Calculated properties

Crystal & Case & Functional & Crystallographic density Dx [g/cm^3] & Cohesive energy Ec [eV atom⁻¹] & Electronic density of states at the Fermi level N(EF) [per eV per atom] & experiment \\
\hline
hcp Cd & non-spin-polarized & r²SCAN+rVV10 & 8.72 & 1.33 & 0.224 & Cd (P63/mmc): density = 8.64 g/cm³ (given as specific gravity); Cd (hcp, P63/mmc): cohesive energy = 112 kJ/mol (atomisation energy) \\